We ran optB88-vdW//rev-vdW-DF2 on Si-terminated HfSi(210) (unit cell with b < c < a) with an adsorbed layer of OH (1.07 nm² cell) (remark: not checked against measurements) and found that its mean formation energy per adsorbate (0.9 per nm², against H2O(g) and H2(g)) is -1.38 eV, its mean formation energy per adsorbate (3.7 per nm², against H2O(g) and H2(g)) is -1.35 eV, its mean formation energy per adsorbate (7.5 per nm², against H2O(g) and H2(g)) is -1.21 eV and its mean formation energy per adsorbate (9.4 per nm², against H2O(g) and H2(g)) is -1.12 eV.

We ran LAK on r²SCAN geometries on a Zn atom (bonded to 4 O; 3.05 Å from the defect) at an O vacancy holding one H (charge -1; as H on metal; the missing O was bonded to 3 Ga; nearest metals In at 1.6 Å, Zn at 1.7 Å, In at 2.6 Å, Ga at 2.7 Å and Zn at 3.9 Å) in amorphous In-Ga-Zn oxide (In:Ga:Zn = 1:2:1) (remark: such values missed their lab check; a learned potential made the glass; metals trap two of the electrons, and in HSE06 such forms are almost never as stable as charge +1) and found that its quadrupole coupling C_Q of ⁶⁷Zn is 28.8 MHz.

When an O atom (bonded to 1 In, 1 Ga and 1 Zn; 2.98 Å from the defect) at an O vacancy holding one H (charge -1; as H on metal; the missing O was bonded to 2 In and 1 Zn; nearest metals Zn at 1.4 Å, Ga at 1.5 Å, In at 2.4 Å, Zn at 2.9 Å and Zn at 3.5 Å) in amorphous phase of InGaZnO4 (3 K/ps quench) is calculated with LAK on r²SCAN geometries (remark: such values missed their lab check; a learned potential made the glass; metals trap two of the electrons, and in HSE06 such forms are almost never as stable as charge +1), the quadrupole coupling C_Q of ¹⁷O is 3.96 MHz.

We ran r2SCAN on O vacancy close to the Al0.25Ga0.75N(0001)/Al2O3 interface (4.8 Å into the amorphous Al2O3 from interface 1, the Ga face, (0001), of Al0.25Ga0.75N against Al2O3, at a site bonded to 3 Al) (remark: one site in one model; shallow levels aren't counted; a nearby site is lower; a lower state of another sort isn't counted; a lower structure may be missing) and found that its stable charge with the Fermi level at the VBM of Al0.25Ga0.75N is 2 e and its stable charge with the Fermi level at the CBM of Al0.25Ga0.75N is 0.00 e.

We ran RPBE//rev-vdW-DF2 on O2 on C2H5/Ru(0001) at a precoverage of 5.9 C2H5/nm² (1.02 nm² cell) (remark: the same calculation in rev-vdW-DF2 missed its lab check on clean surfaces; an adsorbed state may be short-lived) and found that its adsorption energy (negative if bound) is -0.99 eV.

When carbon in an interstitial position in β-Si3N4 (charge -1, spin 1/2, about Cs symmetry, nucleus: Si with 3 N at 1.72 to 1.74 Å and 1 C at 1.85 Å, 2.52 Å from the atom with the most spin, mean of 2 alike) is calculated with PBEsol on HSE06 geometries (remark: the isotropic part lacks core polarization), the isotropic ²⁹Si hyperfine coupling a is -104 MHz and the axial ²⁹Si hyperfine coupling b (A∥ = a + 2b) is -5.14 MHz.

We ran ωB97M-V//ωB97X-D3(BJ) on the gas-phase ion-pair formation e⁻ + TeCl(OEt) → TeCl⁻ + OEt⁺ (rearranged) + e⁻ (remark: not checked against measurements) and found that its thermochemical threshold energy at 0 K is 6.12 eV.

When the entrance-channel complex for gas-phase formation of MoO(SiH2Cl)Cl2 from MoOCl3 and SiH2 by insertion (doublet) is calculated with ωB97M-V//ωB97X-D3(BJ) (remark: not checked against measurements), the enthalpy at 298 K relative to the separated reactants is -64.6 kJ/mol.

We ran r²SCAN+rVV10 on the polar Pca2₁ phase of HfO2 with 6.25 cat.% Ce ((111) film at -2% biaxial strain, one quasi-random Hf30Ce2O64 cell) and found that its mean Bader charge of Ce is 2.41 e, its mean Bader charge of Hf is 2.73 e and its mean Bader charge of O is -1.35 e.

We ran r²SCAN + transition-state theory with r²SCAN vibrations on Si vacancy in Rh2Si (space group Pnma) (remark: this method missed its lab check on diffusion in compounds; a lower path may exist) and found that its log10 of the defect's own diffusion coefficient in cm²/s at 300 °C (along c) is -27.9.

When an osmium-for-silicon substitution in low quartz (SiO2) (charge +1, spin 1/2, about C2 symmetry, nucleus: Os with 4 O at 1.80 to 1.83 Å, part of the defect and with the most spin) is calculated with HSE06 (remark: transition-metal guests' couplings missed their lab check; much of the isotropic part may be the PAW potential's error; the PAW potential made test molecules' isotropic parts too large; the orbital term is left out, and may be large; the isotropic part lacks core polarization; in a test radical the isotropic part was over 25% off the all-electron value), the principal ¹⁸⁹Os hyperfine value (smallest in size) is -350 MHz, the principal ¹⁸⁹Os hyperfine value (middle in size) is -441 MHz and the principal ¹⁸⁹Os hyperfine value (largest in size) is -617 MHz.

We ran ωB97X-D3(BJ) on gaseous TiCl3(OiPr)⁻ (doublet, anion of: trichloro(isopropoxo)titanium) and found that its Hirshfeld charge on the Ti atom is 0.33 e, its Hirshfeld charge on each Cl atom is -0.34 e, its Hirshfeld charge on the isopropoxo ligand is -0.29 e, its Hirshfeld spin population on the Ti atom is 0.89, its lowest Hirshfeld spin population on one Cl atom is 0.01 and its highest Hirshfeld spin population on one Cl atom is 0.04.

When a Co atom (bonded to N and 3 C) of gaseous tricarbonyl(nitrosyl)cobalt (Co(CO)3(NO)) (isolated molecule) is calculated with r²SCAN on r²SCAN+rVV10 geometries, the Bader charge of Co (ground state) is 0.66 e and the Bader charge of Co (with the core hole, counting its charge) is 0.54 e.

We ran r²SCAN ΔSCF on HSE06 geometries on an N atom (bonded to 3 Ga at 1.94 to 1.98 Å and 1 Al at 1.99 Å; 2.4 Å from the defect's centre; 0.7 Å into the GaN from the interface at the N face (000-1) of GaN) at interstitial H (charge -1; 2.2 Å into the GaN from the interface at the N face (000-1) of GaN) in a stack of Al2O3/GaN(0001) (remark: atoms' shifts narrowly missed their lab check; one small model of the interface; the glass has partly ordered) and found that its core-level N 1s binding-energy shift (relative to the mean line inside the GaN without the defect) is -0.96 eV.

We ran PBEsol on Y-doped polar orthorhombic ZrO2 (Pca2₁) with Y on 6.25% of cation sites and charge-compensating vacancies on 1.56% of O sites ((001) film at 0% biaxial strain, one quasi-random Zr30Y2O63 cell, single domain, axis 1 the long one and 3 along the polarization as counted from fluorite) (remark: not checked against measurements) and found that its piezoelectric constant d33,f of a clamped film (along its normal) is -3.89 pm/V.

We ran r2SCAN on an O vacancy (charge +1; the missing O was bonded to 1 Ga and 2 Zn; nearest metals Zn at 1.7 Å, Zn at 1.8 Å, Ga at 2.5 Å, Zn at 2.7 Å and Zn at 2.8 Å) in amorphous gallium-zinc oxide (1:5 Ga:Zn) (remark: not checked against measurements; a learned potential made the glass; this form is never the stable one in HSE06) and found that its standard deviation of the whole ESR pattern from In, Ga and H hyperfine splittings is 0.5 mT, its standard deviation of the whole ESR pattern from In, Ga and H hyperfine splittings (without the nucleus that adds most) is 0.4 mT and its participation ratio of the spin (as a share of a cell of about 150 atoms) is 0.061.